HSE06@PBE gives the (11-20) Cd2 Hg1 S2 Se1 surface (space group P3m1) (6.4 Å thin film) a conduction band minimum below the vacuum level of 4.2 eV.